DFT results

| Crystal | Symmetry | System | expt. | Method | Remark | Result |
|---|---|---|---|---|---|---|
| hafnium ruthenium platinum silicide HfRuPtSi2 | I-4m2 | Pt-site Co (CoPt), 1 out of 5 | - | DFT-r2SCAN | - | lattice constant a 3.935 Å; lattice constant c 9.787 Å; mean distance from the doped site to its 4 nearest neighbours 2.247 Å; change in volume per atom -1.497 % |
| ordered HgSn0.5Si0.5As2 (100) | I-4 | 12.0 Å thick layer | - | DFT-r2SCAN | - | ionization energy 5.16 eV |
| BiSbSe2Te | P21/m | - | BiSbSe2Te (phase not stated): band gap 0.3 eV (single crystal, approximate, bulk gap of topological insulator) | HSE06+D3 | - | calculated band gap 1.02 eV |
| ordered GaTe0.375Se0.5S0.125 | P1 | Te-site As (AsTe) (site 1 of 3), 1 out of 6 | - | r2SCAN+D3(BJ) | doubtful: the moment doesn't fit the electron count, so bands are partly filled on this k-mesh | net spin moment of the cell 0.556 μB; largest spin moment on one atom 0.040 μB |